Calculations on Co3Ni2Pt4 (C2/m) with r2SCAN yield a nearest neighbours (Co–Ni) of 2.54 Å and a nearest neighbours (Co–Pt) of 2.55 Å. Calculations on tetragonal La₂Ir₃AgGe₄ (P-4m2, no. 115) with r2SCAN yield a plasma frequency of 3.89 eV, a rms Fermi velocity of 4.92 ×10⁵ m/s, a resistivity times mean free path of 16.7 ×10⁻¹⁶ Ω m², a lowest plasma frequency of 1.95 eV, a highest plasma frequency of 4.56 eV and a resistivity times mean free path along best axis of 12.2 ×10⁻¹⁶ Ω m². With r2SCAN, we obtain for orthorhombic Zr₄ON₃ (Cmmm, no. 65) a unscreened plasma energy of free electrons of 6.00 eV, a least unscreened plasma energy over polarisations of 4.79 eV, a lowest plasmon of 3.86 eV, a width of clear window above plasmon of 0.00 eV, a plasmonic quality −ε1/ε2 at 633 nm of 1.8 and a sunlight absorbed by an opaque piece of 21 %. Calculations on tetragonal SrNiSn₃ (I4mm, no. 107) with r2SCAN yield a shear modulus of 28.8 GPa, a Young's modulus of 75.4 GPa, a Poisson ratio of 0.31, a density of 6.80 g/cm³, a hydrostatic bulk modulus of 65.1 GPa and a universal anisotropy index of 0.07.